Computed values

Crystal, Space group, System, Method, Polycrystalline transverse sound velocity [km s⁻¹], Θ_D (elastic) [K]
Ag2HgGeSeTe3, No. 39, Cm order with 42% unlike pairs, PET-OMat-S (machine-learned potential), 1.444, 152.5